{"formula": "GeSiC₂", "sg": "#115", "case": "(100)-plane biaxial strain: +2%", "xc": "HSE06@PBE", "calculated band gap [eV]": 2.2}